Simulation summary

Within rev-vdW-DF2, the surface step MoCl2* + H* → MoCl* + HCl* on the (110) face of molybdenum (remark: this method puts whole depositions too far uphill) is found to have a surface reaction energy ΔE, each adsorbate in its own cell of 2.53 eV.
the reaction Ru(CH2CHCH2)2(cod)* → Ru(cyclo[CCH2CH2CHCHCH2CH2CH])(CH2CHCH2)2* + H* on Ru(0001) (cod: 1,5-cyclooctadiene) was studied in RPBE//rev-vdW-DF2 (remark: this method puts whole depositions too far uphill), where its surface reaction energy ΔE, each adsorbate in its own cell equals -0.89 eV.